Simulation summary

[r2SCAN] CaBi6S4 (R-3m, No. 166): ρ_calc = 6.88 g/cm^3, E_coh = 3.10 eV/atom, total density of states (TDOS) at EF = 0.096 per eV per atom
[r2SCAN] ScPt2Pb (P6_3/mmc, No. 194): ρ_calc = 13.65 g/cm^3, formation energy with respect to competing phases = 161 meV atom⁻¹, E_coh = 5.30 eV/atom, total density of states (TDOS) at EF = 0.50 per eV per atom
[r2SCAN] TaOBr3 (I4/mmm, No. 139): shear modulus G = 4 GPa, modulus of elasticity = 11 GPa
[a model fitted to full electron-phonon transport (PBEsol, on bands fitted to HSE06's)] Zn4GeO6 (P3, No. 143), carriers: electrons: optimal orientation-averaged n-type S²σ from a model fitted to full e-ph matrix elements = 2.5 μW/(cm K²)
[r2SCAN] Mg2ReC2 (Pnma, No. 62): ρ_calc = 6.20 g/cm^3, formation energy with respect to competing phases = 233 meV atom⁻¹, E_coh = 5.00 eV/atom, total density of states (TDOS) at EF = 0.26 per eV per atom
[r2SCAN] Hf5CN4 (I4/m, No. 87): net spin moment = 0.00 μ_B/atom
[r2SCAN] PbHfO3 (R3c): bulk modulus K = 96 GPa [experimental value: PbHfO3 (orthorhombic perovskite, Pbam): bulk modulus 142 GPa]
[HSE06] KAgV2Te2O12 (Cc), temperature: 300: HSE06 BTE lattice thermal conductivity κL in the best-conducting direction at 300 K = 1.30 W/(m·K), κL,avg (300 K, isotopically pure, BTE, HSE06) = 1.21 W/(m·K), τ_4ph⁻¹/τ_tot⁻¹ for heat-carrying phonons at T = 300 K (HSE06, Boltzmann equation) = 14.4 %, MFP below which phonons contribute 50% of κ_lat at 300 K (HSE06, BTE) = 1.2 nm, a-axis lattice thermal conductivity at 300 K (BTE, HSE06) = 1.04 W/(m·K), phononic thermal conductivity κph parallel to the crystallographic b axis at 300 K from the BTE at the HSE06 level = 1.30 W/(m·K)
[r2SCAN] Y2Sc2Zr2BeB11 (P-6m2): E_f = -0.76 eV/atom
[Boltzmann equation in r2SCAN] ZnCo3S4 (P-4m2) (remark: without scattering by spins): lattice thermal conductivity anisotropy ratio κ_max/κ_min at 300 K (BTE, r2SCAN) = 1.17, κ_lat along the lowest-conductivity axis (T = 300 K, BTE, r²SCAN) = 35.96 W/(m·K), avg. lattice thermal conductivity (LTC) at 300 K with the r2SCAN meta-GGA = 39.9 W/(m·K)
[r2SCAN+rVV10] Sr4O3 (R-3m, No. 166): V/N = 21.0 A^3/atom
[r2SCAN+rVV10] Sn3As2Te (P-3m1): ρ_calc = 6.79 g/cm^3, formation energy with respect to competing phases = 37 meV atom⁻¹, E_coh = 3.29 eV/atom, total density of states (TDOS) at EF = 0.53 per eV per atom
[r2SCAN] CsAgGe2Cl6 (Pa-3, No. 205): net spin moment = 0.00 μ_B/atom
[r2SCAN] Hf2IrAl3 (P2_1/m, No. 11): E_f = -0.68 eV/atom
[Boltzmann equation in PET-MAD, on a structure that the potential relaxed and DFT didn't] Ag3Cu3Ta2Te8 (R3m, No. 160), temperature: 300: average lattice thermal conductivity at 300 K from the Boltzmann transport equation with a machine-learned potential = 1.22 W/(m·K), MLIP-BTE lattice thermal conductivity κL in the best-conducting direction at 300 K = 1.42 W/(m·K), Boltzmann-transport lattice thermal conductivity κl along the poorest-conducting direction at 300 K from a machine-learned force field = 1.12 W/(m·K), κph anisotropy ratio (max/min, 300 K, MLFF + BTE) = 1.27, average lattice thermal conductivity without isotope scattering at 300 K from the Boltzmann transport equation with a machine-learned interatomic potential = 1.22 W/(m·K), mean relative phonon linewidth at 300 K (BTE, machine-learning potential) = 3.20 %
[Boltzmann equation in PET-MAD, on a structure that the potential relaxed and DFT didn't] Mg3Sb2 (P2/m, No. 10), temperature: 300: mean relative phonon linewidth at 300 K (BTE, machine-learning potential) = 8.85 %